DFT results

(101) surface of α-cristobalite SiO2 with a single-silanol density of 4.9 nm⁻², etch step (*O)3SiF + COF2(g) → (*O)2SiF2 + *OCOF (COF2 breaking the Si-O back bond), computational cell spanning 1.63 nm² in the surface plane; HSE06-D3(BJ)//r2SCAN+rVV10 (remark: r2SCAN+rVV10 missed its lab check on barriers); intrinsic activation barrier (referenced to the adsorbed reactants): 2.12 eV; TS energy relative to isolated reactants: 1.70 eV; reverse activation barrier: 1.58 eV
clean 2×1 reconstruction of Si(001), using a four-dimer slab cell, reaction SiH3CH3(g) → SiH2CH3* + H* (dissociative adsorption) at the two atoms of one dimer (bare Si and bare Si), cell cross-section 1.18 nm² parallel to the surface; r2SCAN+rVV10 (remark: this method missed its lab check on barriers); transition-state energy relative to the adsorbed state: 0.29 eV; E_TS relative to separated reactants: -0.32 eV; barrier for the reverse reaction: 2.03 eV; max(E_j − E_i) over all states i and later states j of the reaction path: 0.29 eV